{"compound": "Si(NH₂)₃-NH₂ + H₃O⁺ acid hydrolysis reaction in water (Si–N cleavage, silicon nitride cluster model)", "system": "etchant at 1 mol/L, no additional explicit waters, associative path", "method": "B3LYP-D4/C-PCM", "remark": "this method missed its lab check; with so few waters the barrier may be far off; ωB97M-V's Si-N barriers are far below those from measured etch rates", "Gibbs energy rise at 25 °C (between the two points that set ωB97M-V's barrier) [kJ/mol]": 78.7}
{"compound": "ScBr₃ + SiH₂Cl₂ → ScHBr₂ + SiHBrCl₂ TS (ligand exchange, gas phase)", "system": "elementary reaction 1 of 2 in the spin-singlet route", "method": "ωB97X-D3(BJ)", "magnitude of the imaginary frequency [cm-1]": 113, "Sc-Si distance (additional bond between the two reactants) [Å]": 2.85, "Sc-Si Mayer bond order (additional bond between the two reactants)": 0.20, "Sc-Cl distance (additional bond between the two reactants) [Å]": 2.57, "Sc-Cl Mayer bond order (additional bond between the two reactants)": 0.46, "total Hirshfeld charge on the first reactant's atoms [e]": -0.07}
{"compound": "initially bare Si(111), with adatoms and rest atoms (2×2), then modified (added H: 1.3 per nm²)", "system": "recoil ejection of SiH from the surface, COM kick to SiH along the outward normal, 3 Si-Si bonds to slab, group's Si at depth 1.49 Å from topmost atom, A_cell = 1.54 nm², T = 0 K", "method": "r²SCAN molecular dynamics", "remark": "not checked against measurements", "outward kinetic energy left to the SiH once it has escaped (estimated after a recoil of 9.114 eV) [eV]": 0.25, "outward kinetic energy left to the SiH once it has escaped (estimated after a recoil of 10.06 eV) [eV]": 1.53}
{"compound": "O vacancy close to the o-HfO₂(100)/a-SiO₂ heterointerface", "system": "0.3 Å from interface 2 on the o-HfO₂ side, site with 2 Hf and 1 Si neighbours", "method": "HSE06", "remark": "one site in one model; shallow levels aren't counted; the defect moves or rebonds away from this site", "stable charge with the Fermi level at the VBM of orthorhombic HfO2 [e]": 2, "stable charge with the Fermi level at the CBM of orthorhombic HfO2 [e]": -2}
{"compound": "amino-functionalized (001) facet of monoclinic-phase HfO₂, carrying 3.8 NH₂ bridges and 3.8 OH bridges per nm²", "system": "O atom (in CO2; bonded to C, and to 2 Hf of the surface) of reacted CO2 (turned into CH2NO2 (with NH2 from the slab, on Hf)), at a coverage of 0.95/nm²", "method": "r²SCAN ΔSCF on r²SCAN+rVV10 geometries", "remark": "its lab check passed, but had no case like this; the surface is metastable, as it has a lower form; other products may be lower", "core-level O 1s binding energy (from the vacuum level of the adsorbate-free surface, calibrated to one measured line) [eV]": 536.84, "core-level O 1s binding-energy shift (relative to the substrate's own line) [eV]": 2.13, "initial-state part of the O 1s shift (relative to the substrate's own line) [eV]": 1.07, "final-state (screening) part of the O 1s shift (relative to the substrate's own line) [eV]": 1.06}
{"compound": "c-boron nitride", "system": "beryllium dopant on a boron site paired with a vacant nitrogen site, most stable geometry for each charge state", "method": "r2SCAN", "remark": "not checked against measurements", "lowest principal value of the elastic dipole (positive if it expands the crystal) (charge +1, Fermi level at the valence band top) [eV]": 2.8, "middle principal value of the elastic dipole (positive if it expands the crystal) (charge +1, Fermi level at the valence band top) [eV]": 11.2, "highest principal value of the elastic dipole (positive if it expands the crystal) (charge +1, Fermi level at the valence band top) [eV]": 11.2}
{"compound": "diffusion of the pair of substitutional Mo and a vacancy on Ti sites along the (131) twin boundary in C54 TiSi2", "system": "with a the shortest axis and c the longest", "method": "r2SCAN", "remark": "not checked against measurements; a path might leave an antisite behind; a lower path may exist", "migration barrier (along [10-1]) [eV]": 4.65}
{"compound": "amorphous Ga₂O₃ (a-Ga₂O₃)", "system": "Ga atom (bonded to 4 O; 2.85 Å from the defect) at an O vacancy holding one H (charge +1; as H on metal; the missing O was bonded to 3 Ga; nearest metals Ga at 1.7 Å, Ga at 1.9 Å, Ga at 2.8 Å, Ga at 2.9 Å and Ga at 3.2 Å)", "method": "r2SCAN", "remark": "not checked against measurements; a learned potential made the glass; without the cell's charged background, about 0.2 eV higher per unit of positive charge; with the core hole its sign may differ", "initial-state Ga 1s binding-energy shift (relative to its element's mean in the defect-free film) [eV]": 0.71, "initial-state Ga 1s binding-energy shift (relative to the same atom without the defect) [eV]": 0.76}